Calculated properties

interface between Li and CdZnTe2(001) | r2SCAN with HSE06 band edges (remark: this method failed a lab check: a barrier's change between two contacts on one III–V crystal; this method failed a lab check: a barrier's change between two nitrides or other such compounds on Si or Ge) | electron barrier -0.37 eV
InP3 on Ga2AsP(001) | r2SCAN with HSE06 band edges (remark: this method failed its lab check) | electron barrier 1.36 eV | hole barrier 0.45 eV
interface between Hf2Ni and Ga2AsSb(001) | r2SCAN with HSE06 band edges (remark: this method failed its lab check) | electron barrier 0.03 eV | hole barrier 0.39 eV
Bi2Se3 monolayer contacted by Pt(111) | r2SCAN+rVV10 with HSE06 band edges (remark: this method failed a lab check: a barrier's change between two contacts, against spectra) | electron barrier -0.613 eV
hexagonal TaS2(0001)/rhombohedral Bi2Te2S(0001) interface | r2SCAN+rVV10 with HSE06 band edges (remark: this method failed a lab check: a barrier's change between two metals on one substrate) | electron barrier 0.21 eV | hole barrier -0.08 eV
cubic CoSi(110)/orthorhombic SnS(100) interface | r2SCAN+rVV10 with HSE06 band edges (remark: this method failed a lab check: a barrier's change between two metals on one substrate) | electron barrier 0.48 eV
cubic Mo3Ga(100)/monoclinic Bi2Se3O10(100) interface | r2SCAN+rVV10 with HSE06 band edges (remark: this method failed a lab check: a barrier's change between two metals on one substrate) | electron barrier 1.37 eV
Mo on ZnTe(001) | r2SCAN with HSE06 band edges (remark: this method failed a lab check: a barrier's change between two contacts on one III–V crystal; this method failed a lab check: a barrier's change between two nitrides or other such compounds on Si or Ge) | electron barrier 1.41 eV | hole barrier 0.55 eV
interface between Ru(0001) and LaInO3(010) | r2SCAN+rVV10 with HSE06 band edges | electron barrier 1.93 eV
interface between Fe3Si and CdS(000-1) | r2SCAN with HSE06 band edges (remark: this method failed a lab check: a barrier's change between two contacts on one III–V crystal; this method failed a lab check: a barrier's change between two nitrides or other such compounds on Si or Ge) | electron barrier 0.16 eV
Bi2Se3 monolayer contacted by RhTe2 | r2SCAN+rVV10 with HSE06 band edges (remark: this method failed a lab check: a barrier's change between two contacts, against spectra) | electron barrier -0.535 eV
fcc Cu(100)/cubic CsPbF3(100) interface | r2SCAN+rVV10 with HSE06 band edges (remark: this method failed a lab check: a barrier's change between two metals on one substrate) | electron barrier 1.64 eV
interface between W and InAlAs2(001) | r2SCAN with HSE06 band edges (remark: this method failed a lab check: a barrier's change between two contacts on one III–V crystal; this method failed a lab check: a barrier's change between two nitrides or other such compounds on Si or Ge) | electron barrier 0.53 eV | hole barrier 0.83 eV
fcc Ag(100)/tetragonal Pb2ZrTiO6(110) [perovskite (100)] interface | r2SCAN+rVV10 with HSE06 band edges (remark: this method failed a lab check: a barrier's change between two metals on one substrate) | electron barrier 0.43 eV | hole barrier 2.68 eV
rhombohedral Ni3S2(10-11)/orthorhombic BiInO3(110) interface | r2SCAN+rVV10 with HSE06 band edges (remark: this method failed a lab check: a barrier's change between two metals on one substrate) | electron barrier 1.39 eV
hexagonal CuS(0001)/monoclinic Te2O5(001) interface | r2SCAN+rVV10 with HSE06 band edges (remark: this method failed a lab check: a barrier's change between two metals on one substrate) | electron barrier 0.24 eV | hole barrier 3.09 eV
interface between Y2Au and AlAs(110) | r2SCAN with HSE06 band edges (remark: this method failed its lab check) | electron barrier 0.49 eV
AuSb2 on AlGaAs2(110) | r2SCAN with HSE06 band edges (remark: this method failed its lab check) | electron barrier 0.96 eV | hole barrier 0.78 eV